Sr23SiO24 (No. 6); r2SCAN; volume: 17.2 Å³ per atom